Simulation summary

Calculations on a two-dimensional (2D) nanosheet of 3R-NbS2 [R3m] (1 layer thick) with r²SCAN+rVV10 yield an energy of cleavage of 0.36 J m⁻².

With rev-vdW-DF2, we obtain for selenium replacing chlorine (next to 2 Zn) in tetragonal ordered Mg0.5Zn0.5Cl2 [P-4m2] (12.5% Se doping) a M_tot per cell of 1 μ_B and a max. atomic spin moment ms of 0.514 μ_B.

With PBEsol, we obtain for Sb substituting for Si in 3C-SiC [F-43m] (1 in 16) an a of 4.397 Å, a mean dopant–neighbour distance over the 4 closest atoms of 2.083 Å and a volumetric strain based on volume per atom of 2.639 %.

Calculations on tetragonal Al4ZnPd [I422] with PET-OMat-S (machine-learned potential) yield an enthalpy of formation of -0.27 eV atom⁻¹.

Calculations on a neutral Pd vacancy in sudburyite (PdSb) [P63/mmc] (32-atom cell, Sb-rich) with r2SCAN (remark: doubtful: it includes the strain energy of another functional's geometry) yield a formation enthalpy of 0.06 eV.

With PBEsol, we obtain for AlCo3 [Pm-3m] an atomic volume of 11.1 Å^3/atom.

With SevenNet-l3i5 (machine-learned potential), we obtain for tetragonal CoThSi3(100) [I4mm] (6.2 Å thin film) a specific surface energy of 1.21 J m⁻².

Calculations on zinc-blende SiGe [F-43m] with PBE yield an atomic volume of 22.1 Å^3/atom.

Calculations on hexagonal HCdOCl(11-20) [P63mc] (7.3 Å thin film) with LDA yield an electron affinity (EA) of 4.55 eV.

With r2SCAN, we obtain for a neutral N vacancy in Ge3N4 [I-43d] (28-atom cell) a calculated maximum bandgap in the neighbourhood of the Fermi energy of 1.012 eV and a calculated energy gap between occupied and unoccupied states of 0.000 eV.

With PBEsol, we obtain for orthorhombic CoFeB [Fmmm] an atomic volume of 8.5 Å^3/atom.

Calculations on rhombohedral BiP(11-20) [R3m] (10.2 Å thin film) with PBE+D3(BJ) (remark: doubtful: it includes the strain energy of another functional's geometry) yield a specific surface energy of 0.86 J m⁻².

Calculations on the (0001) surface of h-MgO [P63/mmc] (10.6 Å film) with PBEsol (remark: doubtful: it includes the strain energy of another functional's geometry) yield a specific surface energy of 0.93 J m⁻². In experiments on MgO (Fm-3m), the mean surface energy is 1.2 J/m² (approximate experimental value).

Calculations on B2 LiMg [Pm-3m] with r²SCAN+D3(BJ) (remark: doubtful: the cell and its end members may not have kept one structure) yield an alloy formation energy referenced to the Im-3m phases of lithium and magnesium of -69.57 meV/atom.

Calculations on a neutral hafnium antisite on the zirconium site (next to 6 N) in trigonal Zr2HfCN2 [P3m1] (24-atom host supercell) with r2SCAN yield an average outward displacement of the defect's nearest neighbors of -0.039 Å and a largest host-atom relaxation distance of 0.042 Å.

With PET-OMAD-S (machine-learned potential), we obtain for a two-dimensional (2D) nanosheet of 1T-TiSe2 [P-3m1] (1 layer thick) (remark: doubtful: it includes the strain energy of another functional's geometry) an enthalpy of formation of -1.12 eV atom⁻¹.